Calculated properties

| Formula | Symmetry | Case | Functional | Remark | Residual resistivity [μΩ cm] | Residual resistivity per defect concentration [μΩ cm per % of sites] |
|---|---|---|---|---|---|---|
| NiAl | Pm-3m | random substitution of aluminum by silicon, concentration 24% on the aluminum sublattice, 11.8 per 100 sites overall, frozen ions, orientationally averaged | PBEsol + Kubo-Greenwood | - | 7.6 | 0.64 |
| TiSi2 | Fddd | random substitution of titanium by iridium, concentration 36% on the titanium sublattice, 11.9 per 100 sites overall, frozen ions, orientationally averaged | LDA + Kubo-Greenwood on PBEsol geometries | a cell changed shape, which a film might not allow | 274 | 23 |